First-principles data

compound; symmetry; system; method; remark; result
Co1 Fe4 Ni1 Pt2; R3m; -; DFT-LDA; -; "density of states within about 0.2 eV of the Fermi level 1.029 states/eV per atom; spin polarisation near the Fermi level -59.32 %; largest spin moment on one atom 2.781 μB"
bcc molybdenum; -; pressurized to 4 GPa; DFT (PBE); -; "density of states within about 0.2 eV of the Fermi level 0.619 states/eV per atom; mean Fermi velocity 7.966 10⁵ m/s"
Ag1 Au1 Cu2 Sn2; I4mm; -; DFT (PBE); -; density of states within about 0.2 eV of the Fermi level 0.337 states/eV per atom
ZrRuNiSi2; I-4m2; -; DFT (PBEsol); -; density of states within about 0.2 eV of the Fermi level 0.497 states/eV per atom
Bi1 Sb3 Se2 Te4; Imm2; pressurized to 1 GPa; TPSS; -; density of states within about 0.2 eV of the Fermi level 0.577 states/eV per atom
Mo1 N2 Nb1; P-3m1; (0001) plane strained biaxially by +2%, remaining dimensions unchanged; AM05; -; "density of states within about 0.2 eV of the Fermi level 0.402 states/eV per atom; mean Fermi velocity 5.827 10⁵ m/s; energy relative to the unstrained cell 20.09 meV/atom; mean in-plane stress, positive in tension 14.64 GPa"
Au1 Cu4 In3; P-6m2; pressurized to 5 GPa; DFT (PBEsol); doubtful; density of states within about 0.2 eV of the Fermi level 0.372 states/eV per atom
ZrSi2Ge3; I-4m2; -; DFT-LDA; -; density of states within about 0.2 eV of the Fermi level 0.449 states/eV per atom
Cd2HgBr3I3; I-4m2; at 1 GPa; PBE+D3(BJ); doubtful; density of states within about 0.2 eV of the Fermi level 0.049 states/eV per atom
C4 Ta4 Ti1 V1; C2/m; biaxially strained by -1% in the (001) plane; DFT (PBEsol); -; "density of states within about 0.2 eV of the Fermi level 0.249 states/eV per atom; energy relative to the unstrained cell 4.396 meV/atom; mean in-plane stress, positive in tension -5.876 GPa"
C3 Hf1 Nb1 Ta1; P3m1; -; DFT (PBE); -; density of states within about 0.2 eV of the Fermi level 0.276 states/eV per atom
RuIrCuAl; P4mm; -; rSCAN; -; "density of states within about 0.2 eV of the Fermi level 0.800 states/eV per atom; mean Fermi velocity 2.863 10⁵ m/s"
tantalum monophosphide; P-6m2; -; revPBE; -; "density of states within about 0.2 eV of the Fermi level 0.154 states/eV per atom; mean Fermi velocity 4.076 10⁵ m/s"
Ge1 Pt6 Si2; P31m; -; AM05; doubtful: the cell's symmetry or starting geometry may have kept it from a lower structure; density of states within about 0.2 eV of the Fermi level 0.183 states/eV per atom
Co3 Fe3 Pt2; P-4m2; -; DFT-LDA; -; "density of states within about 0.2 eV of the Fermi level 1.100 states/eV per atom; spin polarisation near the Fermi level -43.87 %; largest spin moment on one atom 2.646 μB"
HfZn3; P63/mmc; -; LDA (VWN); -; density of states within about 0.2 eV of the Fermi level 0.409 states/eV per atom
Au1 O1 Se1 V1; Pmm2; -; DFT (PBEsol); -; "density of states within about 0.2 eV of the Fermi level 0.598 states/eV per atom; mean Fermi velocity 3.148 10⁵ m/s; spin polarisation near the Fermi level 30.16 %; largest spin moment on one atom 0.715 μB"
Pd1 Si3 Ti2 V2; Pm; +2% axial strain along [001] at fixed cross-section; AM05; -; density of states within about 0.2 eV of the Fermi level 0.743 states/eV per atom
Ni2 Pt1; I4/mmm; -; r2SCAN meta-GGA; -; "density of states within about 0.2 eV of the Fermi level 1.124 states/eV per atom; mean Fermi velocity 3.489 10⁵ m/s; spin polarisation near the Fermi level -68.96 %; largest spin moment on one atom 0.872 μB"
C1 N3 Zr4; R-3m; -; r2SCAN meta-GGA; -; density of states within about 0.2 eV of the Fermi level 0.285 states/eV per atom
Ba1 Bi1 Cl1 Mg1; P4/nmm; -; RPBE; -; density of states within about 0.2 eV of the Fermi level 0.239 states/eV per atom
Al6 Cu2 Rh1; C2/m; uniaxial strain ∥ [100]: -2%; DFT (PBE); doubtful; density of states within about 0.2 eV of the Fermi level 0.310 states/eV per atom
Bi2 O6 Ti1 Zn1; P4/mmm; -; r2SCAN meta-GGA; -; density of states within about 0.2 eV of the Fermi level 0.053 states/eV per atom
HfSi2; Fddd; -; r2SCAN meta-GGA; -; density of states within about 0.2 eV of the Fermi level 0.282 states/eV per atom
N2 Sn1 Ti1; R-3m; pressurized to 15 GPa; r2SCAN meta-GGA; doubtful; density of states within about 0.2 eV of the Fermi level 0.158 states/eV per atom
BFN; P4/mmm; biaxially strained by +1.5% in the (001) plane; DFT (PBE); -; "density of states within about 0.2 eV of the Fermi level 0.248 states/eV per atom; spin polarisation near the Fermi level -48.51 %; largest spin moment on one atom 3.607 μB; energy relative to the unstrained cell 4.651 meV/atom; mean in-plane stress, positive in tension 3.777 GPa"
Al1 C2 Nb1; P4/mmm; in the HfAlC2 lattice; TPSS; -; "density of states within about 0.2 eV of the Fermi level 0.270 states/eV per atom; mean Fermi velocity 4.505 10⁵ m/s"
Cr1 H2 Sc1; Pmmm; -; r2SCAN meta-GGA; -; "density of states within about 0.2 eV of the Fermi level 0.287 states/eV per atom; mean Fermi velocity 3.621 10⁵ m/s; spin polarisation near the Fermi level -7.02 %; largest spin moment on one atom 2.865 μB"
Ag3 Pb2 Zn3; Pmm2; -; r2SCAN meta-GGA; -; density of states within about 0.2 eV of the Fermi level 0.312 states/eV per atom
PdPtTe2; P-3m1; -; DFT (PBE); -; "density of states within about 0.2 eV of the Fermi level 0.546 states/eV per atom; shear modulus (Hill average) 20.96 GPa; Young's modulus (Hill average) 58.87 GPa; elastic constant C11 134.9 GPa; elastic constant C12 98.87 GPa; elastic constant C13 78.79 GPa"
ThHg2; P63/mmc; -1.2% biaxial strain in the (10-10) plane; optB88-vdW; -; density of states within about 0.2 eV of the Fermi level 0.475 states/eV per atom
C4 Nb1 W3; Imm2; biaxially strained by +3% in the (100) plane; DFT (PBEsol); -; density of states within about 0.2 eV of the Fermi level 0.386 states/eV per atom